Calculated properties

Pb3CdS4 in Imma
functional: MS0
remark: doubtful: it includes the strain energy of another functional's geometry
formation energy: -0.49 eV atom⁻¹

LiTaI6 in C2/m
functional: r2SCAN+D3(BJ)
remark: doubtful
conduction-band effective mass: 0.95 mₑ

Ta6CrMo5 in Immm
functional: DFT (r2SCAN)
crystal density: 13.71 g/cm³
⟨dNN⟩: 2.750 Å
lattice parameter a: 4.518 Å
lattice parameter b: 6.391 Å
cell parameter along the c axis: 13.57 Å
mean distance d_avg of the 8 nearest atoms from the Cr site: 2.748 Å

SrCaMo2O8 in I-4
functional: SCAN
remark: doubtful
directionally averaged hole effective mass (harmonic mean): 2.349 mₑ

C10Br8N2 in P2_1/c, 2 GPa
functional: r2SCAN+D3(BJ)-ATM
conduction-band effective mass: 1.84 mₑ

oxide argyrodite Li6PO5Br
functional: MACE-MPA-0 (machine-learned potential)
bulk modulus B: 64 GPa

CaTiPb2O6 in P4mm, ε_biax = +0.75% in the (001) plane
functional: DFT (r2SCAN)
out-of-plane strain normal to (001): -1.976 %

FeCo2PdNi4 in P-4m2
functional: EAM (force field)
modulus of rigidity (Hill average): 61.62 GPa
Hill Young's modulus EH: 163.8 GPa
elastic stiffness coefficient c11: 203.4 GPa
elastic stiffness coefficient c12: 137.1 GPa
elastic stiffness coefficient c13: 139.9 GPa
elastic stiffness coefficient c33: 195.5 GPa

Y2HfZrRh12 in I4/mmm
functional: DFT (r2SCAN)
cell volume per atom: 15.7 Å³/atom

ZrS3 in Cmcm, ε = +1.5% along [001], all other strain components zero
functional: MN12-SX
theoretical min. direct gap: 2.115 eV
experiment: unstrained ZrS3 (ZrSe3 type, P21/m): smallest direct gap = 2.57 eV (single crystal, E perpendicular to b, optical absorption)

Ge3Si4C3 in Cm
functional: hybrid DFT (HSE06)
cell volume per atom: 14.2 Å³/atom

Ti2Co in I4/mcm
functional: DFT (r2SCAN)
N(E) within ~0.2 eV of EF: 1.121 states/eV per atom

Pb3CdS2Se2 in R3m, -0.75% biaxial strain in the (11-20) plane
functional: DFT-PBEsol
directionally averaged hole effective mass (harmonic mean): 0.245 mₑ
ΔE vs. the undeformed cell: 0.864 meV atom⁻¹
mean in-plane normal stress in the tension-positive convention: -0.678 GPa

NbFeNi in Pma2
functional: HISS
theoretical band-gap energy: 0.00 eV

Co2PdPtNi5 in P-1, P-1-ordered, unlike-pair fraction 100%
functional: hybrid DFT (HSE06)
remark: doubtful: the cells may be in different spin or electronic states, so their differences needn't come from the stated change
N(E) within ~0.4 eV of EF: 0.301 states/eV per atom
spin polarization near EF: -34.24 %
highest spin moment of any atom: 2.248 Bohr magnetons

C10H4Br2N4S4 in P2_1/c, 2 GPa
functional: r2SCAN+D3(BJ)
longest H–X distance (X = first-shell neighbor): 1.081 Å
volumetric strain: -10.58 %

Ag2SnS2Te in Cmc21, +1.5% uniaxial strain along [100]
functional: SCAN0
theoretical band-gap energy: 1.98 eV

RuFeCoGa in P-42m
functional: DFT (r2SCAN)
formation energy: -0.24 eV atom⁻¹

C4H6S in C2/c
functional: HSE06+D3(BJ)
theoretical band-gap energy: 3.10 eV

Mn3Ga in Pmm2
functional: MACE-MPA-0 (machine-learned potential)
cell volume per atom: 12.3 Å³/atom

Hf2GeSiO8 in I-4
functional: HSE06@PBE
theoretical band-gap energy: 6.57 eV

hexagonal BaF2, 12 GPa
functional: DFT-PBEsol
directionally averaged hole effective mass (harmonic mean): 1.888 mₑ
median photon energy of the optical transitions: 13.01 eV

MnCdNi2 in I4/mmm, on the lattice of MnCdAl2
functional: DFT-PBEsol
N(E) within ~0.4 eV of EF: 0.671 states/eV per atom
highest spin moment of any atom: 3.759 Bohr magnetons
magnetocrystalline anisotropy energy per unit volume (positive values favor an easy axis): -0.826 MJ/m³
mL (most magnetic element): 0.011 Bohr magnetons

LiZrPdAl in P4_2/mmc
functional: DFT-PBEsol
cell volume per atom: 16.0 Å³/atom